First-principles data

Crystal	Space group	Theory	Remark	Formation energy per atom [eV per atom]
Mn6Cd2CN	P4/mmm	DFT (LDA)	doubtful: it includes the strain energy of another functional's geometry	0.11